## Fe7Co (Immm)
r²SCAN results
net magnetization: 2.54 μB per atom

## tetragonal Rb₂WI₂Cl₄ (I4/mmm)
r²SCAN+U+rVV10 results
magnitude of ms(W) with SOC: 1.22 Bohr magnetons